Calculated properties

According to PET-MAD-S 1.6 (machine-learned potential), TiAuF6 in Fm-3m (remark: without LO-TO splitting) has a highest-frequency Γ mode without LO–TO splitting of 626 cm-1.
According to MACE-MPA-0 (machine-learned potential), MgSc3Se in Cmmm (remark: without LO-TO splitting) has a highest-frequency Γ mode without LO–TO splitting of 348 cm-1.
At the rVV10 level, C7H7NO3Te in P-1 (remark: without LO-TO splitting) shows a highest-frequency Γ mode without LO–TO splitting of 3142 cm-1.
At the EAM (force field) level, Ti3Cu5Al2 in No. 123 (remark: without LO-TO splitting) shows a highest-frequency Γ mode without LO–TO splitting of 279 cm-1.
According to DFT-PBEsol, AgF2H in R-3m (at 4 GPa) (remark: without LO-TO splitting) has a highest-frequency Γ mode without LO–TO splitting of 1766 cm-1.
At the DFT-PBEsol level, Ag5Zn4Al in P4/mmm (remark: without LO-TO splitting) shows a highest-frequency Γ mode without LO–TO splitting of 242 cm-1.
At the PET-OMat-S (machine-learned potential) level, Ni3Au4 in No. 139 (remark: without LO-TO splitting) shows a highest-frequency Γ mode without LO–TO splitting of 230 cm-1.
According to DFT-PBEsol, chalcopyrite MgSnSb2 (remark: without LO-TO splitting) has a highest-frequency Γ mode without LO–TO splitting of 252 cm-1.